With PET-MAD-S 1.6 (machine-learned potential), we obtain for Ba6HfO8 (Fm-3m, cubic) (at 4 GPa) a mean atomic volume of 20 A^3/atom.
Calculations on Ta4N3 (I4/mmm, tetragonal) with hybrid DFT (HSE06) yield a mean atomic volume of 12 A^3/atom.